Computed values

intermetallic MnPd₂Al₄ [R3̄m, No. 166], constrained to the MnNi₂Al₄ lattice
functional: r2SCAN meta-GGA
remark: doubtful
orbital moment m_orb of the most strongly magnetic element: 0.012 Bohr magnetons

Fe2Co [P-3m1]
functional: DFT (PBEsol)
orbital moment m_orb of the most strongly magnetic element: 0.053 Bohr magnetons

intermetallic Ru₂FeAl [Fm3̄m, No. 225], (110) biaxial strain, ε = -0.8%
functional: DFT-LDA
remark: not the ground state
orbital moment m_orb of the most strongly magnetic element: 0.078 Bohr magnetons
strain energy: 2.522 meV atom⁻¹
mean biaxial stress (tension positive): -4.126 GPa

CuCo3Al2 [P4/mmm]
functional: DFT (PBEsol)
orbital moment m_orb of the most strongly magnetic element: 0.018 Bohr magnetons
Poisson's ratio (Hill): 0.270
polycrystalline P-wave velocity: 6.762 km/s
shear sound speed (polycrystalline): 3.798 km/s
Debye characteristic temperature from elastic data: 563.8 K

CoNi2In3 [P-3m1]
functional: r2SCAN meta-GGA
remark: doubtful
orbital moment m_orb of the most strongly magnetic element: 0.070 Bohr magnetons

intermetallic Pt₂RhCo₄Ni [P4/mmm, No. 123]
functional: rVV10
orbital moment m_orb of the most strongly magnetic element: 0.104 Bohr magnetons
Poisson's ratio (Hill): 0.291
polycrystalline P-wave velocity: 5.183 km/s
shear sound speed (polycrystalline): 2.814 km/s
Debye characteristic temperature from elastic data: 397.4 K

Cr3Ge [Fm-3m], +1% biaxial strain in the (111) plane, other dimensions held
functional: DFT (PBEsol)
orbital moment m_orb of the most strongly magnetic element: 0.001 Bohr magnetons
strain energy: 2.588 meV atom⁻¹
mean biaxial stress (tension positive): 3.760 GPa

MnPtPd2 [P4/mmm]
functional: DFT-LDA
orbital moment m_orb of the most strongly magnetic element: 0.061 Bohr magnetons
Poisson's ratio (Hill): 0.330
polycrystalline P-wave velocity: 4.961 km/s
shear sound speed (polycrystalline): 2.497 km/s
Debye characteristic temperature from elastic data: 346.8 K

intermetallic Hf₂MnCo₃ [R3̄m, No. 166], (0001) biaxial strain, ε = -1.5%
functional: r2SCAN meta-GGA
remark: doubtful
orbital moment m_orb of the most strongly magnetic element: 0.004 Bohr magnetons
strain energy: 6.983 meV atom⁻¹
mean biaxial stress (tension positive): -5.445 GPa

intermetallic FeCoAl₂ [P4/mmm, No. 123]
functional: DFT (PBEsol)
orbital moment m_orb of the most strongly magnetic element: 0.044 Bohr magnetons

CoPd [Pmma], +3% biaxial strain in the (001) plane, other dimensions held
functional: DFT (PBEsol)
orbital moment m_orb of the most strongly magnetic element: 0.108 Bohr magnetons
strain energy: 31.75 meV atom⁻¹
mean biaxial stress (tension positive): 12.32 GPa

VCrMnGe (vanadium chromium manganese germanide) [F4̄3m, No. 216], ε_[110] = -1.2%, uniaxial
functional: DFT (PBEsol)
remark: doubtful
orbital moment m_orb of the most strongly magnetic element: 0.012 Bohr magnetons
strain energy: 1.483 meV atom⁻¹
tension-positive uniaxial stress: -3.141 GPa